Q: What does HSE12 give for Ni₃Ga₂Al in P4/mmm?
A: The DOS near E_F (about ±0.2 eV) is 0.270 states/eV per atom.

Q: What does PET-OMAD-S (machine-learned potential) give for Y₃RuGa₃Ge₂ in P6̄2m?
A: The lowest q = 0 optical phonon frequency ν_opt (minus sign if imaginary) is 113.5 cm^-1.

Q: What does HSE06 hybrid DFT give for Si replacing P (Si_P) in H₃Sn₂PCO₃Cl₂ in P1̄ (1 in 4) (remark: doubtful: it includes the strain energy of another functional's geometry)?
A: The energy of substitution is 0.92 eV.

Task: estimate the HSE06 hybrid DFT result for Mg substituting for Mn in Mn3Al9Si in P63/mmc (1 in 6) (remark: doubtful: the moment doesn't fit the electron count, so bands are partly filled on this k-mesh).
Answer: calculated electronic gap between occupied and empty levels 0.000 eV, net spin magnetisation per cell 9.5 μ_B and highest spin magnetic moment among all atomic sites 2.900 μ_B

Task: estimate the PET-OMAD-S (machine-learned potential) result for ordered Sc₂Mo₀.₅W₀.₅O₆ in Amm2.
Answer: largest normal-mode wavenumber at the simulation cell's Brillouin-zone center 981.4 cm^-1

Q: What does DFT (PBEsol) give for a neutral vacant Y site (Va_Y) in MgY₄Te₅ in I4/m (30-atom cell, from the pure elements)?
A: The defect formation enthalpy ΔH_f is 0.69 eV.

Task: estimate the r2SCAN meta-GGA result for a neutral He interstitial defect (Heᵢ) in Pd₉Ag₂Sn in P4/mmm (24-atom cell, from the pure elements).
Answer: defect formation enthalpy ΔH_f 3.27 eV

Task: estimate the rev-vdW-DF2 result for the (001) surface of Au2GeSb in Pmmn (14.8 Å film) (remark: doubtful: it includes the strain energy of another functional's geometry).
Answer: surface formation energy 0.53 J m-2

Q: What does DFT (PBEsol) give for ordered ZrSn₀.₅Ge₀.₅ in Pmc2₁?
A: The atomic volume is 20.3 A^3/atom.

Q: What does HSE06 hybrid DFT give for a neutral Ru vacancy in MgRuAs in Pnma (24-atom cell, from the pure elements) (remark: doubtful: it includes the strain energy of another functional's geometry)?
A: The defect formation enthalpy ΔH_f is 1.12 eV.

Task: estimate the DFT (PBEsol) result for the (111) surface of WRh₃ in Pm3̄m (11.0 Å film).
Answer: surface formation energy 2.55 J m-2

Task: estimate the r2SCAN+rVV10 result for Ga substituting for Ge (site 1 of 3) in Sn2Ge3Te5 in R3m (8.33% Ga).
Answer: calculated largest energy gap near the Fermi level 0.323 eV and calculated electronic gap between occupied and empty levels 0.000 eV

Q: What does WC give for the (11-20) surface of MgCd2HgTe4 in R3m (11.5 Å film)?
A: The calculated VBM–CBM gap is 1.33 eV.

Q: What does DFT (PBEsol) give for P substituting for C (site 2 of 2) in HfTi7C2N2 in Pmm2 (1 in 8)?
A: The DOS near E_F (about ±0.4 eV) is 0.577 states/eV per atom.

Q: What does PET-OMat-S (machine-learned potential) give for VMn₂Ga in Fm3̄m?
A: The heat of formation is -0.27 eV/atom.

Q: What does PET-OMAD-S (machine-learned potential) give for the (110) surface of MoPd₈ in I4/mmm (5.8 Å film)?
A: The surface formation energy is 1.65 J m-2.

Task: estimate the r2SCAN meta-GGA result for Cd replacing In (Cd_In) in LiZrPdIn in F4̄3m (1 in 8).
Answer: energy of substitution 1.17 eV

Q: What does r2SCAN meta-GGA give for ordered Y₃In₀.₇₅Al₀.₂₅ in P4/mmm?
A: The a is 4.842 Å and the c-axis length is 19.38 Å.

Task: estimate the r2SCAN meta-GGA result for the (100) surface of CdZn₂SeTe₂ in I4̄m2 (8.6 Å film).
Answer: surface formation energy 0.28 J m-2

Task: estimate the MS1 result for ordered Ga₀.₅Al₀.₅As₀.₅Sb₀.₅ in Cm.
Answer: DOS near E_F (about ±0.2 eV) 0.346 states/eV per atom and average Fermi velocity 9.654 10⁵ m/s

Task: estimate the r2SCAN-L result for Zr₃V₂Ag in P4/mmm.
Answer: calculated VBM–CBM gap 0.00 eV

Task: estimate the rVV10 result for the (11-20) surface of Mg2B in P-3m1 (9.4 Å film).
Answer: calculated VBM–CBM gap 0.00 eV

Q: What does r2SCAN meta-GGA give for the (001) surface of HfTa₄C₅ in I4/m (4.5 Å film)?
A: The WF is 3.09 eV.

Q: What does PET-OMat-S (machine-learned potential) give for ordered CuIn₀.₅Al₀.₅Te₂ in I4̄?
A: The atomic volume is 29.5 A^3/atom.